rev-vdW-DF2 run on InCa3O [Pm-3m], Na substituting for Ca, 16.7% Na finished: near-Fermi-level density of states (DOS, window half-width ≈ 0.4 eV) = 0.502 states/eV per atom
LDA run on Ga3Pt2FeU3 [P-6] finished: near-Fermi-level density of states (DOS, window half-width ≈ 0.4 eV) = 1.637 states/eV per atom, spin polarization ratio near the Fermi energy = 45.72 %, max. atomic spin moment ms = 1.214 μ_B, excess enthalpy over a mechanical mixture of P-62m UPtGa and P-62m UFeGa = -22.59 meV/atom